Calculated properties

[DFT (LDA)] MoWHfTa (F-43m): volume per atom = 16.5 A^3/atom
[HSE06+D3] cinnabar-type HgO, +1.6% uniaxial deformation along [0001]: lowest zone-center optical phonon frequency (negative if imaginary) = 33.17 1/cm